| Formula | System | Functional | Remark | Activation barrier from the adsorbed state [eV] | Apparent barrier (transition state vs. separated reactants) [eV] |
|---|---|---|---|---|---|
| a-WO3 surface (4.1 OH nm⁻²) representing the native oxide of tungsten | reaction C4H10O3P* + H2O → BuPO3H2 + OH* at a full inhibitor layer of butylphosphonic acid (bound by BuPO3H2 + OH* → PC4H10O3* + H2O; 1.4 per nm²), supercell area of 1.46 nm² | optB88-vdW//r²SCAN+rVV10 | r2SCAN+rVV10 missed its lab check on layers' densities and losses; an approximate top, which may be no true saddle; an unconfirmed saddle; one patch of a glass that a learned potential made | 1.88 | 1.24 |